Simulation summary

DFT (PBEsol) gives the (100) surface of RuTi3 [No. 71] (9.2 Å film) a surface energy per unit area of 2.55 J/m². HSE06 hybrid DFT gives the (11-20) surface of CsHSe [No. 160] (16.8 Å film) (remark: doubtful: it includes the strain energy of another functional's geometry) a surface energy per unit area of 0.16 J/m². HSE12s predicts that the (010) surface of Fe5Mn2 [No. 2] (10.6 Å film) (remark: doubtful: it includes the strain energy of another functional's geometry) has a surface energy per unit area of 1.62 J/m². HISS gives the (110) surface of AgAlO2 [No. 122] (7.0 Å film) (remark: doubtful: it includes the strain energy of another functional's geometry) a surface energy per unit area of 1.45 J/m². HSE06 hybrid DFT predicts that the (110) surface of CuTi3 [No. 123] (6.1 Å film) (remark: doubtful: it includes the strain energy of another functional's geometry) has a surface energy per unit area of 2.02 J/m². r2SCAN meta-GGA predicts that the (100) surface of ScHf2Zn9 [C2/m] (4.2 Å film) has a surface energy per unit area of 1.55 J/m². HSE06 hybrid DFT gives the (100) surface of Hf2PdSi2 [C2/m] (13.4 Å film) (remark: doubtful: it includes the strain energy of another functional's geometry) a surface energy per unit area of 2.19 J/m². HSE06 hybrid DFT predicts that the (110) surface of Al3Ni2Ta [No. 123] (6.1 Å film) (remark: doubtful: it includes the strain energy of another functional's geometry) has a surface energy per unit area of 2.05 J/m². r2SCAN+SOC predicts that the (0001) surface of Au3Cu [P63/mmc] (11.7 Å film) (remark: doubtful: it includes the strain energy of another functional's geometry) has a surface energy per unit area of 0.95 J/m². r2SCAN meta-GGA gives the (110) surface of Fe4Mn3 [No. 12] (3.8 Å film) (remark: doubtful: it includes the strain energy of another functional's geometry) a surface energy per unit area of 2.91 J/m². r2SCAN meta-GGA gives the (001) surface of GaGeMn [No. 139] (5.7 Å film) (remark: doubtful) a surface energy per unit area of 0.99 J/m². r2SCAN+D3(BJ) predicts that the (10-10) surface of AlCHf2 MAX phase (8.4 Å film) (remark: doubtful: it includes the strain energy of another functional's geometry) has a surface energy per unit area of 2.73 J/m². HSE06 hybrid DFT gives the (11-20) surface of Cu4GaTe5 [No. 160] (8.3 Å film) (remark: doubtful: it includes the strain energy of another functional's geometry) a surface energy per unit area of 0.28 J/m². EAM (force field) gives the (100) surface of D022 Ni3Ta (3.6 Å film) a surface energy per unit area of 2.20 J/m². DFT (PBEsol) gives the (11-20) surface of As3Cd2KZn2 [No. 166] (4.2 Å film) a surface energy per unit area of 0.42 J/m². GAM gives the (100) surface of CoGe2IrLa [No. 119] (4.1 Å film) (remark: doubtful: it includes the strain energy of another functional's geometry) a surface energy per unit area of 1.11 J/m². DFT (PBEsol) gives the (110) surface of Co3Hf2Zr [No. 123] (8.8 Å film) a surface energy per unit area of 1.79 J/m². HISS predicts that the (010) surface of BaPd2SnSb [P21/m] (7.0 Å film) (remark: doubtful: it includes the strain energy of another functional's geometry) has a surface energy per unit area of 0.79 J/m². SevenNet-l3i5 (machine-learned potential) gives the (001) surface of NiRu6Ta5 [No. 71] (12.8 Å film) a surface energy per unit area of 1.94 J/m². DFT (PBEsol) predicts that the (010) surface of CaPb2Te3 [Immm] (9.6 Å film) has a surface energy per unit area of 0.30 J/m². DFT-LDA gives the (100) surface of AsScTe [No. 129] (3.9 Å film) (remark: doubtful: it includes the strain energy of another functional's geometry) a surface energy per unit area of 0.74 J/m². DFT-LDA gives the (010) surface of AgHg2InS4 [No. 8] (6.2 Å film) (remark: doubtful: it includes the strain energy of another functional's geometry) a surface energy per unit area of 0.49 J/m². MACE-MPA-0 (machine-learned potential) gives the (101) surface of Y5AuCu4 [P4/mmm] (10.2 Å film) a surface energy per unit area of 1.16 J/m². PET-MAD-S 1.6 (machine-learned potential) gives the (101) surface of TiZn [P4/mmm] (9.0 Å film) a surface energy per unit area of 1.92 J/m². PET-MAD-S 1.6 (machine-learned potential) gives the (110) surface of PbS2SeSn2 [No. 36] (5.7 Å film) a surface energy per unit area of 0.08 J/m². DFT (PBEsol) predicts that the (010) surface of Ag3Au [No. 12] (7.2 Å film) has a surface energy per unit area of 1.21 J/m². r2SCAN meta-GGA predicts that the (110) surface of AgCoCu4 [No. 99] (5.5 Å film) has a surface energy per unit area of 1.51 J/m². HSE06 hybrid DFT gives the (11-20) surface of BaCu [No. 166] (6.6 Å film) (remark: doubtful: it includes the strain energy of another functional's geometry) a surface energy per unit area of 0.47 J/m². MACE-MPA-0 (machine-learned potential) predicts that the (100) surface of PdGeBi [C2/m] (13.1 Å film) has a surface energy per unit area of 0.44 J/m². HISS gives the (101) surface of Al3CoRu2 [No. 123] (13.9 Å film) (remark: doubtful: it includes the strain energy of another functional's geometry) a surface energy per unit area of 2.87 J/m². PET-OMat-S (machine-learned potential) predicts that the (010) surface of Pb3Se2SnTe2 [No. 8] (4.4 Å film) has a surface energy per unit area of 0.16 J/m². DFT (PBEsol) gives the (110) surface of CaGa2Ni [No. 63] (11.2 Å film) a surface energy per unit area of 1.33 J/m².